Computed values

crystal & symmetry & case & theory & result \\
\hline
C$_4$NbTaV$_2$ & C2/m & - & OFR2 & DOS near E$_F$ (about ±0.2 eV) 0.436 states/eV per atom \\
Ni2CuSn4 & R-3m & - & optB88-vdW & DOS near E$_F$ (about ±0.2 eV) 0.384 states/eV per atom \\
LaGe & Cmcm & - & BEEF-vdW & DOS near E$_F$ (about ±0.2 eV) 0.711 states/eV per atom \\
Co4CuIn3 & P3m1 & - & DFT-PBEsol & DOS near E$_F$ (about ±0.2 eV) 1.085 states/eV per atom; spin polarisation near the Fermi level -62.80 %; highest spin moment of any atom 1.682 μ_B \\
F$_6$Li$_2$V & P$\bar{3}$1m & - & DFT-PBEsol & DOS near E$_F$ (about ±0.2 eV) 0.765 states/eV per atom; spin polarisation near the Fermi level 100 %; Hill-averaged shear modulus G$_H$ 38.67 GPa; polycrystalline Young's modulus (Hill) 96.73 GPa; elastic stiffness c11 107.2 GPa; elastic stiffness c12 34.61 GPa \\
CrTi2NbN4 & C2/m & - & DFT-r2SCAN & DOS near E$_F$ (about ±0.2 eV) 0.524 states/eV per atom; spin polarisation near the Fermi level 25.98 %; highest spin moment of any atom 2.331 μ_B \\
SbSc$_4$Te$_4$ & C2/m & +2% [001] uniaxial strain, lateral dimensions fixed & r2SCAN+SOC & DOS near E$_F$ (about ±0.2 eV) 0.338 states/eV per atom \\
BaPtZn3 & Pm-3m & - & DFT-r2SCAN & DOS near E$_F$ (about ±0.2 eV) 0.431 states/eV per atom; Hill-averaged shear modulus G$_H$ 28.96 GPa; polycrystalline Young's modulus (Hill) 76.46 GPa; elastic stiffness c11 192.8 GPa; elastic stiffness c12 9.83 GPa; elastic stiffness c44 9.90 GPa \\
NiTaNb2W4 & C2/m & -1% biaxial strain in the (001) plane & DFT-r2SCAN & DOS near E$_F$ (about ±0.2 eV) 0.765 states/eV per atom; E$_{strain}$ 4.102 meV atom⁻¹; average in-plane stress (tensile positive) -4.006 GPa \\
C$_4$SiTa$_2$Ti & P3m1 & ε$_{biax}$ = -1% in the (10$\bar{1}$0) plane & DFT-HSE06 & DOS near E$_F$ (about ±0.2 eV) 0.323 states/eV per atom; E$_{strain}$ 1.950 meV atom⁻¹; average in-plane stress (tensile positive) -3.048 GPa \\
argentic fluoride & Cmce & ε$_{biax}$ = +0.5% in the (010) plane & DFT-r2SCAN & DOS near E$_F$ (about ±0.2 eV) 0.541 states/eV per atom \\
CoIn$_2$Ni$_2$Pd & Cmmm & at the lattice parameters of PdNi$_2$AgIn$_2$ & MS0 & DOS near E$_F$ (about ±0.2 eV) 0.502 states/eV per atom; spin polarisation near the Fermi level -13.56 %; highest spin moment of any atom 2.491 μ_B \\
Al$_4$CuRu & C2/m & - & revTPSS & DOS near E$_F$ (about ±0.2 eV) 0.218 states/eV per atom \\
BiO$_6$Sr$_3$ & R$\bar{3}$ & - & SCAN & DOS near E$_F$ (about ±0.2 eV) 1.187 states/eV per atom \\
Ca2Co3Zn & R-3m & - & MS0 & DOS near E$_F$ (about ±0.2 eV) 0.502 states/eV per atom; spin polarisation near the Fermi level -20.99 %; highest spin moment of any atom 1.486 μ_B \\
AlC$_2$InV$_4$ & P$\bar{6}$m2 & external pressure of 6 GPa & SOGGA & DOS near E$_F$ (about ±0.2 eV) 0.567 states/eV per atom \\